Q: What does rev-vdW-DF2 give for CH2C(O)CHC(CH2)O on Ir(100)?
A: The d_min(C–Ir), adsorbate C to surface Ir is 2.14 Å, the d_min(O–Ir), adsorbate O to surface Ir is 2.19 Å, the max. C-C bond length (adsorbate) is 1.46 Å and the intra-adsorbate C–O bond length is 1.34 Å.